Computed values

Mo vacancy in freestanding monolayer 2H-MoTe2 / r²SCAN+rVV10 (remark: not checked against measurements) / uncharged-defect formation energy (μ_Mo from bulk bcc Mo) 3.90 eV / neutral-state formation energy at the Mo-rich chemical potential limit 3.90 eV / neutral-state formation energy at the Te-rich chemical potential limit 3.23 eV